Relaxed structures from a DFT study of interstitial F at the coincidence interface of Al3Sc(111) with N-terminated WC-type TaN(0001)

They can include metastable forms and reference structures, such as a clean host or a free molecule. Learned potentials proposed many of the starting structures, and made any amorphous part.

A slab (Al54FN48Sc18Ta36), relaxed in r2SCAN with the first 36 atoms held:
157
Lattice="8.6688 5.0049 0 -8.6688 5.0049 0 0 0 34.59" pbc="T T F"
Ta 0 1.662 13.432
Ta -7.229 4.173 13.432
Ta -4.33 4.173 13.432
Ta -1.45 4.173 13.432
Ta 1.45 4.173 13.432
Ta 4.33 4.173 13.432
Ta 7.229 4.173 13.432
Ta -5.779 6.672 13.426
Ta -2.89 6.667 13.432
Ta 0 6.672 13.426
Ta 2.89 6.667 13.432
Ta 5.779 6.672 13.426
N -5.779 3.336 14.796
N 0 3.336 14.796
N 5.779 3.336 14.796
N -1.489 0.859 14.867
N 1.489 0.859 14.867
N -2.89 3.285 14.867
N 2.89 3.285 14.867
N -4.378 5.864 14.867
N -1.401 5.864 14.867
N 1.401 5.864 14.867
N 4.379 5.864 14.867
N 0 8.29 14.867
Al -4.363 2.518 16.003
Al -1.417 2.518 16.003
Al 1.417 2.518 16.003
Al 4.362 2.518 16.003
Al -5.779 4.972 16.003
Al 0 4.972 16.003
Al 5.779 4.972 16.003
Al -1.473 7.523 16.003
Al 1.473 7.523 16.003
Sc 0 -0.001 16.244
Sc -2.89 5.004 16.244
Sc 2.89 5.004 16.244
F 1.444 9.173 3.683
Ta 1.444 9.174 5.55
N 1.445 0.878 6.352
N -0.039 8.317 6.354
N 2.929 8.317 6.353
N -2.924 3.343 6.55
N 0.011 3.3 6.548
N 2.88 3.3 6.548
N -4.404 5.796 6.509
N 7.294 5.796 6.51
N -1.419 5.861 6.549
N 1.445 5.916 6.509
N 4.309 5.861 6.549
N -2.855 8.347 6.548
Ta 0.058 1.652 7.595
Ta 2.832 1.653 7.596
Ta -4.375 4.124 7.595
Ta -1.444 4.167 7.577
Ta 1.445 4.244 7.56
Ta 4.335 4.167 7.576
Ta -2.954 6.633 7.56
Ta 5.844 6.633 7.562
Ta -0.017 6.729 7.596
Ta 2.907 6.729 7.595
Ta -1.404 9.129 7.596
N 1.445 0.929 9.149
N -0.004 3.348 9.149
N 2.895 3.348 9.149
N 5.765 3.331 9.149
N -4.337 5.835 9.128
N 1.445 5.84 9.128
N 4.345 5.827 9.15
N 7.228 5.834 9.129
N 2.975 8.29 9.149
N -2.875 3.33 9.15
N -1.454 5.826 9.15
N -0.084 8.291 9.15
Ta 1.445 9.174 10.419
Ta 0.006 1.674 10.541
Ta 2.884 1.674 10.541
Ta -4.331 4.16 10.54
Ta -1.445 4.169 10.546
Ta 1.445 4.175 10.544
Ta 4.335 4.169 10.546
Ta -2.894 6.669 10.544
Ta -0.009 6.674 10.541
Ta 2.899 6.674 10.54
Ta 5.784 6.669 10.545
Ta -1.448 9.165 10.541
N -2.889 3.335 12.002
N 0.002 3.337 11.997
N 2.888 3.339 12.002
N -7.226 5.828 11.984
N -4.334 5.835 12.003
N -1.449 5.837 12.002
N 1.448 5.838 12.004
N 4.335 5.837 12.002
N 7.229 5.835 12.003
N -2.89 8.338 11.997
N 0.007 8.347 11.984
N 2.883 8.344 11.978
Sc 0.001 3.335 18.418
Sc -2.889 8.339 18.418
Sc 2.89 8.339 18.418
Al -1.468 0.848 18.532
Al 1.47 0.849 18.53
Al -2.89 3.302 18.526
Al 2.889 3.302 18.526
Al -4.358 5.853 18.532
Al -1.419 5.854 18.53
Al 1.421 5.853 18.532
Al 4.36 5.854 18.53
Al 0 8.307 18.526
Sc -2.89 1.669 20.87
Al 0 1.678 20.867
Sc 2.889 1.669 20.87
Al -7.22 4.168 20.865
Al -4.342 4.167 20.866
Al -1.44 4.168 20.865
Al 1.437 4.167 20.866
Al 4.339 4.168 20.865
Al 7.217 4.167 20.866
Al -2.89 6.683 20.867
Sc -0.001 6.674 20.87
Al 2.889 6.683 20.867
Sc -0.003 0.004 23.24
Al -4.34 2.507 23.235
Al -1.442 2.508 23.235
Al 1.439 2.507 23.235
Al 4.337 2.508 23.235
Al -5.781 5.004 23.238
Sc -2.892 5.009 23.24
Al -0.002 5.003 23.238
Sc 2.887 5.009 23.24
Al 5.777 5.004 23.238
Al -1.451 7.512 23.235
Al 1.447 7.513 23.235
Al -1.423 0.825 25.642
Al 1.415 0.825 25.642
Sc -5.784 3.342 25.573
Sc -0.005 3.342 25.573
Sc 5.775 3.342 25.573
Al -2.894 3.374 25.637
Al 2.885 3.373 25.637
Al -4.313 5.83 25.642
Al -1.475 5.83 25.642
Al 1.466 5.83 25.642
Al 4.304 5.83 25.642
Al -0.004 8.378 25.637
Sc -2.895 1.68 27.924
Sc 2.884 1.68 27.924
Sc -0.006 6.685 27.924
Al -0.005 1.651 28.091
Al -7.255 4.197 28.086
Al -4.316 4.196 28.092
Al -1.476 4.197 28.086
Al 1.464 4.196 28.092
Al 4.303 4.197 28.086
Al 7.243 4.196 28.092
Al -2.895 6.656 28.091
Al 2.884 6.656 28.091

A slab (Al54N48Sc18Ta36), relaxed in r2SCAN with the first 36 atoms held:
156
Lattice="8.6688 5.0049 0 -8.6688 5.0049 0 0 0 34.59" pbc="T T F"
Ta 0 1.662 13.432
Ta -7.229 4.173 13.432
Ta -4.33 4.173 13.432
Ta -1.45 4.173 13.432
Ta 1.45 4.173 13.432
Ta 4.33 4.173 13.432
Ta 7.229 4.173 13.432
Ta -5.779 6.672 13.426
Ta -2.89 6.667 13.432
Ta 0 6.672 13.426
Ta 2.89 6.667 13.432
Ta 5.779 6.672 13.426
N -5.779 3.336 14.796
N 0 3.336 14.796
N 5.779 3.336 14.796
N -1.489 0.859 14.867
N 1.489 0.859 14.867
N -2.89 3.285 14.867
N 2.89 3.285 14.867
N -4.378 5.864 14.867
N -1.401 5.864 14.867
N 1.401 5.864 14.867
N 4.379 5.864 14.867
N 0 8.29 14.867
Al -4.363 2.518 16.003
Al -1.417 2.518 16.003
Al 1.417 2.518 16.003
Al 4.362 2.518 16.003
Al -5.779 4.972 16.003
Al 0 4.972 16.003
Al 5.779 4.972 16.003
Al -1.473 7.523 16.003
Al 1.473 7.523 16.003
Sc 0 -0.001 16.244
Sc -2.89 5.004 16.244
Sc 2.89 5.004 16.244
Ta -7.223 4.171 5.608
N 1.446 0.877 6.314
N -5.741 3.315 6.313
N -0.036 8.319 6.314
N -1.345 0.776 6.502
N -2.933 3.331 6.546
N 0.029 3.3 6.545
N 2.864 3.301 6.545
N -4.433 5.781 6.501
N -1.426 5.879 6.546
N 4.318 5.879 6.546
N 1.446 5.954 6.501
N -2.844 8.335 6.546
Ta -2.803 1.619 7.564
Ta 0.048 1.669 7.604
Ta 2.844 1.67 7.604
Ta -4.357 4.129 7.603
Ta -1.443 4.169 7.581
Ta 4.336 4.169 7.581
Ta 1.446 4.269 7.56
Ta -2.974 6.623 7.561
Ta -0.024 6.712 7.604
Ta 2.915 6.713 7.603
Ta -1.421 9.133 7.603
N -1.444 0.833 9.133
N 1.446 0.929 9.139
N -5.695 3.287 9.138
N -4.332 5.838 9.132
N 1.446 5.836 9.132
N -0.082 8.292 9.139
N -2.872 3.335 9.151
N -0.007 3.35 9.15
N 2.9 3.35 9.15
N 5.764 3.335 9.15
N -1.452 5.824 9.151
N 4.344 5.824 9.151
Ta -7.223 4.17 10.416
Ta -2.884 1.665 10.545
Ta 0.007 1.674 10.54
Ta 2.884 1.674 10.54
Ta -4.331 4.161 10.539
Ta -1.444 4.17 10.549
Ta 1.445 4.175 10.544
Ta 4.335 4.17 10.549
Ta -2.893 6.67 10.544
Ta -0.008 6.675 10.54
Ta 2.899 6.675 10.539
Ta -1.447 9.166 10.54
N -1.44 0.831 12.003
N -5.787 3.34 11.977
N -2.89 3.336 12.003
N 0.003 3.337 11.998
N 2.888 3.339 12.003
N -7.226 5.827 11.983
N -4.334 5.836 12.002
N -1.448 5.838 12.003
N 1.448 5.839 12.002
N 4.334 5.838 12.002
N -2.889 8.338 11.998
N 0.009 8.348 11.983
Sc 0.001 3.335 18.418
Sc -2.889 8.34 18.418
Sc 2.89 8.339 18.417
Al -1.468 0.848 18.532
Al 1.47 0.849 18.53
Al -2.89 3.302 18.526
Al 2.889 3.302 18.526
Al -4.358 5.853 18.532
Al -1.419 5.854 18.53
Al 1.421 5.853 18.532
Al 4.36 5.854 18.53
Al 0 8.307 18.526
Sc -2.89 1.669 20.87
Al 0 1.678 20.867
Sc 2.889 1.669 20.869
Al -7.22 4.168 20.865
Al -4.342 4.167 20.866
Al -1.44 4.168 20.865
Al 1.437 4.167 20.866
Al 4.339 4.168 20.865
Al 7.217 4.167 20.866
Al -2.89 6.683 20.867
Sc -0.001 6.674 20.869
Al 2.889 6.683 20.867
Sc -0.003 0.004 23.24
Al -4.34 2.507 23.235
Al -1.442 2.508 23.235
Al 1.439 2.507 23.235
Al 4.337 2.508 23.235
Al -5.781 5.004 23.238
Sc -2.892 5.009 23.24
Al -0.002 5.004 23.238
Sc 2.887 5.009 23.24
Al 5.777 5.004 23.238
Al -1.451 7.512 23.235
Al 1.448 7.513 23.235
Al -1.423 0.825 25.642
Al 1.415 0.825 25.642
Sc -5.784 3.342 25.573
Sc -0.005 3.342 25.573
Sc 5.775 3.342 25.573
Al -2.894 3.373 25.637
Al 2.886 3.374 25.637
Al -4.313 5.83 25.642
Al -1.475 5.83 25.642
Al 1.466 5.83 25.642
Al 4.304 5.83 25.642
Al -0.004 8.378 25.637
Sc -2.895 1.68 27.924
Sc 2.884 1.68 27.924
Sc -0.006 6.685 27.924
Al -0.005 1.65 28.091
Al -7.255 4.197 28.086
Al -4.315 4.196 28.092
Al -1.476 4.197 28.086
Al 1.464 4.196 28.092
Al 4.303 4.197 28.086
Al 7.243 4.196 28.092
Al -2.895 6.656 28.09
Al 2.884 6.656 28.091

A slab (Al54FN48Sc18Ta36), relaxed in r2SCAN with the first 36 atoms held:
157
Lattice="8.6688 5.0049 0 -8.6688 5.0049 0 0 0 34.59" pbc="T T F"
Ta 0 1.662 13.432
Ta -7.229 4.173 13.432
Ta -4.33 4.173 13.432
Ta -1.45 4.173 13.432
Ta 1.45 4.173 13.432
Ta 4.33 4.173 13.432
Ta 7.229 4.173 13.432
Ta -5.779 6.672 13.426
Ta -2.89 6.667 13.432
Ta 0 6.672 13.426
Ta 2.89 6.667 13.432
Ta 5.779 6.672 13.426
N -5.779 3.336 14.796
N 0 3.336 14.796
N 5.779 3.336 14.796
N -1.489 0.859 14.867
N 1.489 0.859 14.867
N -2.89 3.285 14.867
N 2.89 3.285 14.867
N -4.378 5.864 14.867
N -1.401 5.864 14.867
N 1.401 5.864 14.867
N 4.379 5.864 14.867
N 0 8.29 14.867
Al -4.363 2.518 16.003
Al -1.417 2.518 16.003
Al 1.417 2.518 16.003
Al 4.362 2.518 16.003
Al -5.779 4.972 16.003
Al 0 4.972 16.003
Al 5.779 4.972 16.003
Al -1.473 7.523 16.003
Al 1.473 7.523 16.003
Sc 0 -0.001 16.244
Sc -2.89 5.004 16.244
Sc 2.89 5.004 16.244
N -1.448 0.842 6.5
N 1.441 0.842 6.5
N -5.783 3.344 6.499
N -2.893 3.344 6.5
N -0.003 3.345 6.499
N 2.886 3.343 6.5
N 5.776 3.344 6.499
N -4.338 5.847 6.5
N -1.448 5.847 6.5
N 1.441 5.847 6.5
N 4.331 5.847 6.5
N -0.003 8.348 6.5
Ta 0.001 1.667 7.557
Ta -7.223 4.169 7.557
Ta -4.333 4.169 7.557
Ta -1.444 4.169 7.557
Ta 1.446 4.169 7.557
Ta 4.335 4.169 7.557
Ta -5.778 6.672 7.559
Ta -2.889 6.672 7.557
Ta 0.001 6.672 7.559
Ta 2.891 6.672 7.558
Ta 5.78 6.671 7.559
Ta -1.444 9.174 7.557
N -2.889 3.334 9.135
N 0.001 3.334 9.134
N 2.891 3.335 9.135
N -7.223 5.837 9.135
N -4.333 5.837 9.135
N -1.444 5.837 9.135
N 1.446 5.837 9.135
N 4.335 5.837 9.135
N 7.225 5.837 9.135
N -2.889 8.339 9.134
N 0.001 8.339 9.134
N 2.891 8.339 9.134
Ta -2.89 1.668 10.535
Ta 0 1.668 10.534
Ta 2.89 1.667 10.535
Ta -7.224 4.17 10.534
Ta -4.335 4.17 10.534
Ta -1.445 4.17 10.534
Ta 1.445 4.17 10.534
Ta 4.335 4.17 10.534
Ta 7.224 4.17 10.534
Ta -2.889 6.673 10.534
Ta 0 6.673 10.535
Ta 2.89 6.673 10.534
N -1.442 0.832 11.995
N -5.779 3.336 11.99
N -2.889 3.338 11.995
N 0 3.336 11.99
N 2.89 3.338 11.995
N -7.226 5.837 11.995
N -4.332 5.837 11.995
N -1.447 5.837 11.995
N 1.448 5.837 11.995
N 4.332 5.837 11.995
N -2.889 8.341 11.99
N 0 8.343 11.995
Sc 0.001 3.333 18.413
Sc -2.889 8.338 18.418
Sc 2.888 8.338 18.416
Al 1.467 0.847 18.532
Al -2.891 3.298 18.52
Al 2.888 3.3 18.525
Al 1.422 5.85 18.532
Al -4.359 5.851 18.531
Al -1.42 5.852 18.527
Al 4.358 5.851 18.529
Al 7.2 5.851 18.53
Al -0.001 8.305 18.523
Al -0.002 1.676 20.865
Al -4.344 4.163 20.858
Al -1.443 4.164 20.852
Al 1.44 4.166 20.86
Al 4.336 4.166 20.866
Al 7.215 4.168 20.864
Sc -5.778 6.671 20.873
Al -2.892 6.683 20.866
Sc -0.003 6.675 20.868
Al 2.888 6.68 20.869
Sc 5.776 6.671 20.864
Al 1.445 9.17 20.864
Sc -0.001 0.005 23.245
Al -1.45 2.503 23.215
Al 1.442 2.498 23.229
Al 4.333 2.502 23.248
Al -5.784 4.995 23.242
Sc -2.899 5.005 23.225
Al -0.004 4.996 23.212
Al 5.774 4.996 23.233
Al -1.458 7.511 23.236
Al 1.446 7.514 23.231
Al 4.325 7.508 23.232
Sc 2.883 4.994 23.252
Sc -0.021 3.33 25.52
Al -1.429 0.826 25.631
Sc 5.762 3.341 25.605
Al -2.895 3.398 25.628
Al -4.34 5.827 25.649
Al -1.454 5.828 25.581
Al 1.441 5.833 25.611
Al 4.321 5.855 25.6
Sc 2.88 8.332 25.583
Al -0.003 8.393 25.634
Al 1.429 0.836 25.671
Al 2.873 3.388 25.7
Sc -2.889 1.698 27.898
Al -2.778 6.509 27.904
Sc -0.002 6.703 27.9
Al 1.335 4.238 27.974
Al 0.001 1.665 28.083
Sc 2.919 1.736 28.055
Al -7.248 4.204 28.113
Al -4.327 4.191 28.094
Al -1.448 4.164 28.083
Al 7.232 4.217 28.066
Al 4.346 4.315 28.111
Al 2.889 6.641 28.079
F 3.92 3.069 29.358

A slab (Al54FN48Sc18Ta36), relaxed in r2SCAN with the first 36 atoms held:
157
Lattice="8.6688 5.0049 0 -8.6688 5.0049 0 0 0 34.59" pbc="T T F"
Ta 0 1.662 13.432
Ta -7.229 4.173 13.432
Ta -4.33 4.173 13.432
Ta -1.45 4.173 13.432
Ta 1.45 4.173 13.432
Ta 4.33 4.173 13.432
Ta 7.229 4.173 13.432
Ta -5.779 6.672 13.426
Ta -2.89 6.667 13.432
Ta 0 6.672 13.426
Ta 2.89 6.667 13.432
Ta 5.779 6.672 13.426
N -5.779 3.336 14.796
N 0 3.336 14.796
N 5.779 3.336 14.796
N -1.489 0.859 14.867
N 1.489 0.859 14.867
N -2.89 3.285 14.867
N 2.89 3.285 14.867
N -4.378 5.864 14.867
N -1.401 5.864 14.867
N 1.401 5.864 14.867
N 4.379 5.864 14.867
N 0 8.29 14.867
Al -4.363 2.518 16.003
Al -1.417 2.518 16.003
Al 1.417 2.518 16.003
Al 4.362 2.518 16.003
Al -5.779 4.972 16.003
Al 0 4.972 16.003
Al 5.779 4.972 16.003
Al -1.473 7.523 16.003
Al 1.473 7.523 16.003
Sc 0 -0.001 16.244
Sc -2.89 5.004 16.244
Sc 2.89 5.004 16.244
N -1.448 0.842 6.499
N 1.441 0.842 6.499
N -5.783 3.344 6.499
N -2.893 3.344 6.499
N -0.004 3.344 6.499
N 2.886 3.344 6.499
N 5.776 3.344 6.499
N -4.338 5.847 6.499
N -1.448 5.847 6.499
N 1.441 5.847 6.5
N 4.331 5.847 6.499
N -0.004 8.349 6.499
Ta -2.889 1.667 7.559
Ta 0.001 1.667 7.557
Ta -4.333 4.169 7.557
Ta -1.444 4.169 7.557
Ta 1.446 4.169 7.557
Ta 4.335 4.169 7.557
Ta -5.778 6.672 7.559
Ta -2.889 6.672 7.557
Ta 0.001 6.672 7.559
Ta 2.891 6.672 7.557
Ta -1.444 9.174 7.557
Ta 1.446 9.174 7.557
N -2.889 3.334 9.134
N 0.001 3.334 9.134
N 2.891 3.334 9.134
N -7.223 5.837 9.134
N -4.333 5.837 9.134
N -1.444 5.837 9.134
N 1.446 5.837 9.135
N 4.335 5.837 9.134
N 7.225 5.837 9.135
N -2.888 8.339 9.134
N 0.001 8.339 9.134
N 2.891 8.339 9.134
Ta -2.89 1.667 10.534
Ta 0 1.668 10.534
Ta 2.89 1.667 10.534
Ta -7.224 4.17 10.534
Ta -4.334 4.17 10.534
Ta -1.445 4.17 10.534
Ta 1.445 4.17 10.534
Ta 4.335 4.17 10.534
Ta 7.224 4.17 10.534
Ta -2.889 6.673 10.534
Ta 0 6.672 10.535
Ta 2.89 6.673 10.534
N -1.442 0.832 11.995
N -5.779 3.336 11.99
N -2.889 3.338 11.995
N 0 3.336 11.99
N 2.89 3.338 11.995
N -7.226 5.837 11.995
N -4.332 5.837 11.995
N -1.447 5.837 11.995
N 1.448 5.837 11.995
N 4.332 5.837 11.995
N -2.889 8.341 11.99
N 0 8.343 11.995
Sc -5.78 3.336 18.415
Sc 0 3.337 18.418
Sc 5.779 3.336 18.414
Al -1.47 0.85 18.529
Al 1.47 0.851 18.528
Al -2.891 3.306 18.526
Al 2.889 3.306 18.526
Al -4.358 5.854 18.53
Al -1.42 5.856 18.529
Al 1.42 5.856 18.53
Al 4.359 5.856 18.528
Al -0.001 8.314 18.53
Sc -2.891 1.671 20.867
Al -0.001 1.677 20.864
Sc 2.888 1.671 20.867
Al -7.219 4.171 20.865
Al -4.343 4.169 20.864
Al -1.442 4.17 20.865
Al 1.436 4.17 20.866
Al 4.338 4.17 20.863
Al 7.215 4.17 20.866
Al -2.891 6.683 20.862
Sc -0.002 6.674 20.871
Al 2.888 6.684 20.863
Sc -0.004 0.003 23.246
Al -4.346 2.513 23.226
Al -1.442 2.512 23.226
Al 1.437 2.511 23.226
Al 4.34 2.513 23.226
Al -5.78 5.007 23.23
Sc -2.885 5.017 23.245
Al -0.004 5.013 23.247
Sc 2.877 5.017 23.244
Al 5.773 5.007 23.23
Al -1.454 7.519 23.23
Al 1.448 7.519 23.229
Al 1.416 0.823 25.631
Sc -0.006 3.338 25.575
Sc -5.78 3.355 25.561
Al -2.905 3.352 25.588
Al 2.893 3.353 25.588
Sc 5.767 3.355 25.562
Al -4.304 5.834 25.64
Al 4.291 5.836 25.639
Al 7.24 5.828 25.632
Al -0.006 8.372 25.648
Al -1.476 5.839 25.678
Al 1.463 5.84 25.677
Sc -2.893 1.694 27.898
Sc 2.877 1.693 27.9
Al -0.007 1.645 28.027
Al -1.568 4.172 28.017
Al 1.55 4.172 28.022
Sc -0.009 6.699 27.99
Al -7.251 4.215 28.105
Al -4.33 4.21 28.113
Al 4.311 4.214 28.104
Al 7.233 4.214 28.105
Al -2.926 6.695 28.072
Al 2.912 6.699 28.074
F -0.005 4.851 29.112

A slab (Al54FN48Sc18Ta36), relaxed in r2SCAN with the first 36 atoms held:
157
Lattice="8.6688 5.0049 0 -8.6688 5.0049 0 0 0 34.59" pbc="T T F"
Ta 0 1.662 13.432
Ta -7.229 4.173 13.432
Ta -4.33 4.173 13.432
Ta -1.45 4.173 13.432
Ta 1.45 4.173 13.432
Ta 4.33 4.173 13.432
Ta 7.229 4.173 13.432
Ta -5.779 6.672 13.426
Ta -2.89 6.667 13.432
Ta 0 6.672 13.426
Ta 2.89 6.667 13.432
Ta 5.779 6.672 13.426
N -5.779 3.336 14.796
N 0 3.336 14.796
N 5.779 3.336 14.796
N -1.489 0.859 14.867
N 1.489 0.859 14.867
N -2.89 3.285 14.867
N 2.89 3.285 14.867
N -4.378 5.864 14.867
N -1.401 5.864 14.867
N 1.401 5.864 14.867
N 4.379 5.864 14.867
N 0 8.29 14.867
Al -4.363 2.518 16.003
Al -1.417 2.518 16.003
Al 1.417 2.518 16.003
Al 4.362 2.518 16.003
Al -5.779 4.972 16.003
Al 0 4.972 16.003
Al 5.779 4.972 16.003
Al -1.473 7.523 16.003
Al 1.473 7.523 16.003
Sc 0 -0.001 16.244
Sc -2.89 5.004 16.244
Sc 2.89 5.004 16.244
F 0.004 1.67 3.683
Ta 0 1.668 5.551
N 0 3.382 6.351
N -7.185 5.816 6.355
N 7.184 5.817 6.353
N -2.819 3.295 6.509
N 2.82 3.296 6.509
N -5.804 3.361 6.549
N 5.804 3.361 6.549
N -4.369 5.847 6.55
N -1.434 5.804 6.548
N 1.434 5.804 6.548
N 4.369 5.846 6.549
N 0 8.42 6.509
Ta -4.269 4.132 7.561
Ta 4.269 4.132 7.56
Ta -7.206 4.228 7.595
Ta -1.387 4.156 7.595
Ta 1.386 4.156 7.594
Ta 7.207 4.229 7.594
Ta -5.82 6.629 7.597
Ta 5.819 6.629 7.597
Ta -2.889 6.672 7.577
Ta 0 6.748 7.562
Ta 2.889 6.672 7.576
N -2.886 3.333 9.129
N 2.887 3.333 9.128
N 0 3.433 9.149
N 4.32 5.835 9.15
N 7.14 5.789 9.15
N -1.449 5.852 9.15
N 1.45 5.851 9.149
N -2.899 8.33 9.149
N 0.001 8.344 9.128
N 2.9 8.33 9.15
N -7.139 5.789 9.15
N -4.32 5.834 9.15
Ta 0 1.668 10.419
Ta -7.215 4.172 10.541
Ta -4.329 4.167 10.544
Ta -1.438 4.177 10.541
Ta 1.438 4.177 10.54
Ta 4.33 4.167 10.544
Ta 7.215 4.172 10.54
Ta -5.776 6.664 10.541
Ta -2.89 6.673 10.546
Ta 0 6.678 10.544
Ta 2.89 6.673 10.546
Ta 5.776 6.664 10.541
N -1.435 0.836 11.984
N 1.436 0.836 11.984
N -5.777 3.337 11.997
N -2.887 3.337 12.003
N 0 3.327 11.979
N 2.888 3.337 12.003
N 5.777 3.337 11.997
N -4.332 5.834 12.002
N -1.445 5.838 12.002
N 1.446 5.838 12.002
N 4.332 5.834 12.002
N 0 8.345 12.004
Sc 0 3.335 18.418
Sc -2.889 8.34 18.418
Sc 2.89 8.34 18.418
Al -1.468 0.849 18.532
Al 1.47 0.849 18.53
Al -2.89 3.303 18.526
Al 2.889 3.303 18.526
Al -4.358 5.854 18.532
Al -1.419 5.854 18.53
Al 1.421 5.854 18.532
Al 4.36 5.854 18.53
Al -0.001 8.308 18.526
Sc -2.891 1.67 20.87
Al -0.001 1.679 20.867
Sc 2.889 1.67 20.87
Al -7.22 4.168 20.865
Al -4.342 4.167 20.866
Al -1.441 4.168 20.865
Al 1.437 4.167 20.866
Al 4.339 4.168 20.865
Al 7.216 4.167 20.866
Al -2.89 6.684 20.867
Sc -0.001 6.675 20.87
Al 2.889 6.684 20.867
Sc -0.003 0.004 23.24
Al -4.341 2.508 23.235
Al -1.442 2.508 23.235
Al 1.439 2.507 23.235
Al 4.337 2.508 23.235
Al -5.782 5.004 23.238
Sc -2.893 5.009 23.24
Al -0.002 5.004 23.238
Sc 2.887 5.009 23.24
Al 5.777 5.004 23.238
Al -1.451 7.513 23.235
Al 1.447 7.513 23.235
Al -1.424 0.825 25.642
Al 1.414 0.825 25.642
Sc -5.784 3.343 25.573
Sc -0.005 3.343 25.573
Sc 5.774 3.343 25.573
Al -2.894 3.374 25.637
Al 2.885 3.374 25.637
Al -4.313 5.83 25.642
Al -1.475 5.83 25.642
Al 1.466 5.83 25.642
Al 4.304 5.83 25.642
Al -0.004 8.379 25.637
Sc -2.896 1.68 27.924
Sc 2.884 1.68 27.924
Sc -0.006 6.685 27.924
Al -0.006 1.651 28.091
Al -7.256 4.197 28.086
Al -4.316 4.196 28.092
Al -1.476 4.197 28.086
Al 1.463 4.196 28.092
Al 4.303 4.197 28.086
Al 7.243 4.196 28.092
Al -2.895 6.656 28.091
Al 2.884 6.656 28.091
